First-principles data

compound & symmetry & method & minimum optical phonon frequency ω_min at the Γ point (imaginary modes negative) [1/cm] \\
\hline
cubic ZrO2 & Fm-3m & WC & 244.3 \\
Ag2CdSiSeTe3 & Cm & GGA-PBEsol & 27.38 \\